Calculated properties

Tl interstitial in hydrogenated amorphous silicon carbonitride (a-SiCN:H, 39 at.% H), EF at midgap; r2SCAN+rVV10 on r2SCAN geometries (remark: not checked against measurements; the glass is a bond-switching model); ground-state charge state 1 e
added Mo atom in a-Al2O3, EF at midgap; DD-PBE0 on r2SCAN geometries (remark: not checked against measurements; a learned potential made the glass; a higher charge may be more stable); ground-state charge state 3 e
added sodium atom in borosilicate glass with B:Si = 4:15, EF at midgap; PBEsol on r2SCAN geometries (remark: not checked against measurements; the glass is a bond-switching model); ground-state charge state 1 e
GaN (gallium nitride) (P63mc), indium on the gallium sublattice at a threading mixed dislocation with b = 1/3⟨11-23⟩, 1/3⟨11-23⟩(1-100) slip system, dislocation line along [0001], lowest-energy core configuration found, 1 defect per 10.4 Å of dislocation length; HSE06 on r2SCAN geometries (remark: not checked against measurements); stable q (core site, EF − EV = Eg/2) 0.00 e; ground-state charge of the defect in bulk material away from the dislocation, EF at the middle of the band gap 0.00 e
added Li atom in a-SrTiO3, EF at midgap; HSE06 on r2SCAN geometries (remark: not checked against measurements; a learned potential made the glass); ground-state charge state 1 e
interstitial Pb atom in OSG (SiCOH) with two methyl groups per three Si atoms, EF at midgap; r2SCAN (remark: not checked against measurements; the glass is a bond-switching model; a higher charge may be more stable); ground-state charge state 1 e
added Zn atom in a-Al3O3N, EF at midgap; r2SCAN (remark: not checked against measurements; a learned potential made the glass); ground-state charge state 2 e
added Sb atom in a-InGaZnO4, EF at midgap; r2SCAN+rVV10 on r2SCAN geometries (remark: not checked against measurements; a learned potential made the glass; the cell was lower at charge +3 and +4, which isn't counted); ground-state charge state 5 e
GaAs (gallium arsenide) (F-43m), Ga-site Fe in the core of the 90° Ga-core Shockley partial, Burgers vector 1/6⟨112⟩, line along ⟨110⟩, glide plane (111), core structure: glide set, with the double-period reconstruction, one defect per 16.0 Å of line; HSE06 on r2SCAN geometries (remark: not checked against measurements); stable q (core site, EF − EV = Eg/2) -1 e; ground-state charge of the defect in bulk material away from the dislocation, EF at the middle of the band gap -1 e; 0/-1 charge-state transition energy in the bulk crystal, away from the dislocation, referenced to the bulk valence band edge 0.36 eV
an extra Co atom in amorphous CaMgSi2O6, Fermi level at mid-gap; HSE06 on r2SCAN geometries (remark: not checked against measurements; a learned potential made the glass); ground-state charge state 2 e
interstitial Na in porous organosilicate glass (SiCOH) (methyl:Si ratio 2:3), EF at midgap; r2SCAN+rVV10 on r2SCAN geometries (remark: not checked against measurements; the glass is a bond-switching model); ground-state charge state 1 e
extra magnesium atom in amorphous SiOₓ where x = 1.5, EF at midgap; PBEsol on r2SCAN geometries (remark: not checked against measurements; the glass is a bond-switching model; no lower charge was tried); ground-state charge state 0.00 e